Calculated properties

1. t-BaTiO3, 180° domain wall, (100) wall plane, under -1.5% biaxial strain in the plane normal to the polar axis: HSE06 on r2SCAN+rVV10 geometries (remark: not checked against measurements) calculated band gap (of a single domain, on the supercell's k-mesh) 3.41 eV, calculated band gap (with the walls, on the supercell's k-mesh) 3.39 eV, valence band edge relative to a single domain's 0.00 eV, conduction band edge relative to a single domain's -0.01 eV